Simulation summary

Task: estimate the DFT (r2SCAN) result for Mo₃Ga₄Mn₂BeZnO₁₆ (P3m1) (temperature: 300).
Answer: r2SCAN BTE 4ph share of heat-carrying phonon scattering at T = 300 K 3.6 % and phonon MFP at 50% of cumulative κL at 300 K from the Boltzmann transport equation with r2SCAN 104.1 nm